Computed values

[r²SCAN+rVV10] LiFeCl3 [Fddd]: crystallographic density Dx = 2.90 g/cm^3, energy relative to the most stable decomposition products = 11 meV atom⁻¹, cohesion energy = 3.62 eV/atom
[LAK] NaZnP [Pnma]: crystallographic density Dx = 3.71 g/cm^3, energy relative to the most stable decomposition products = 34 meV atom⁻¹
[r²SCAN+U] KFe2F6 [Imma]: crystallographic density Dx = 3.16 g/cm^3, energy relative to the most stable decomposition products = 35 meV atom⁻¹
[PBE] WC [Fm-3m], spin-unpolarized: crystallographic density Dx = 15.48 g/cm^3, cohesion energy = 7.83 eV/atom, density of states at the Fermi level = 0.53 per eV per atom; vs measured: WC (P-6m2): cohesive energy = 376 kcal/mol; WC (α, hexagonal, P-6m2): density = 15.7 g/cm³ (293 K)
[r²SCAN+rVV10] nitratine (NaNO3) [R-3c]: crystallographic density Dx = 2.38 g/cm^3, energy relative to the most stable decomposition products = -254 meV atom⁻¹, cohesion energy = 3.94 eV/atom; vs measured: density = 2.3 g/cm³ (298 K), cohesive energy = 1795.4 kJ/mol (enthalpy of atomisation at 298.15 K)
[r²SCAN+rVV10] KTlPb2S3 [P-1]: crystallographic density Dx = 5.95 g/cm^3, cohesion energy = 3.40 eV/atom
[r²SCAN+D4] Pt5Te2Cl8 [C2/m]: crystallographic density Dx = 6.80 g/cm^3, energy relative to the most stable decomposition products = 40 meV atom⁻¹
[PBEsol] Hf2Re3Ir [P63/mmc]: crystallographic density Dx = 18.39 g/cm^3, density of states at the Fermi level = 0.90 per eV per atom
[PBE] LaCrO4 [I41/amd]: crystallographic density Dx = 4.61 g/cm^3, energy relative to the most stable decomposition products = -39 meV atom⁻¹, cohesion energy = 6.12 eV/atom, density of states at the Fermi level = 0.84 per eV per atom
[r2SCAN] LiBC [P-6m2]: crystallographic density Dx = 2.15 g/cm^3, cohesion energy = 5.56 eV/atom, density of states at the Fermi level = 0.038 per eV per atom
[r2SCAN] K2TiS3 [Cmcm]: crystallographic density Dx = 2.32 g/cm^3, cohesion energy = 4.14 eV/atom
[r2SCAN] Zr5FePt3 [P63/mcm]: crystallographic density Dx = 10.83 g/cm^3, energy relative to the most stable decomposition products = 128 meV atom⁻¹, cohesion energy = 6.29 eV/atom, density of states at the Fermi level = 0.91 per eV per atom
[r2SCAN] CuAu3 [Pmmn]: crystallographic density Dx = 16.81 g/cm^3, energy relative to the most stable decomposition products = 17 meV atom⁻¹, cohesion energy = 3.55 eV/atom, density of states at the Fermi level = 0.27 per eV per atom
[r2SCAN] Ba6PdHg3 [Immm]: crystallographic density Dx = 6.36 g/cm^3, cohesion energy = 2.22 eV/atom, density of states at the Fermi level = 0.986 per eV per atom
[r²SCAN+U] MoO2 [Pbcn]: crystallographic density Dx = 6.14 g/cm^3, energy relative to the most stable decomposition products = 49 meV atom⁻¹, density of states at the Fermi level = 0.04 per eV per atom; vs measured: MoO2 (tugarinovite, P21/c): density = 6.46 g/cm³
[PBE] Ge2Sb4Te5 [R-3m]: crystallographic density Dx = 6.18 g/cm^3, energy relative to the most stable decomposition products = 14 meV atom⁻¹, cohesion energy = 2.84 eV/atom, density of states at the Fermi level = 0.018 per eV per atom
[r2SCAN] Cs2Ge5 [P63/mmc]: crystallographic density Dx = 3.85 g/cm^3, cohesion energy = 3.09 eV/atom
[r²SCAN+U] Mn2VO4 [P41]: crystallographic density Dx = 4.69 g/cm^3, energy relative to the most stable decomposition products = 14 meV atom⁻¹
[r2SCAN] Cu2PtSe6 [Pnnm]: crystallographic density Dx = 7.33 g/cm^3, energy relative to the most stable decomposition products = 45 meV atom⁻¹, cohesion energy = 3.38 eV/atom
[r²SCAN+U] Mn2SnF12 [R-3]: crystallographic density Dx = 3.84 g/cm^3, energy relative to the most stable decomposition products = 20 meV atom⁻¹
[PBE] PrRu4Si2 [Cmmm], spin-unpolarized: crystallographic density Dx = 8.77 g/cm^3, density of states at the Fermi level = 0.91 per eV per atom
[r2SCAN] UIrPtGaSi [P4/nmm]: crystallographic density Dx = 13.66 g/cm^3, energy relative to the most stable decomposition products = -53 meV atom⁻¹, cohesion energy = 6.10 eV/atom, density of states at the Fermi level = 0.58 per eV per atom
[r²SCAN+U] Sr3Ni2O6 [I4/mmm]: crystallographic density Dx = 5.43 g/cm^3, density of states at the Fermi level = 0.28 per eV per atom
[r²SCAN+rVV10] Cu2ZnTcO6 [P-1]: crystallographic density Dx = 5.63 g/cm^3, energy relative to the most stable decomposition products = 115 meV atom⁻¹, cohesion energy = 4.53 eV/atom, density of states at the Fermi level = 0.08 per eV per atom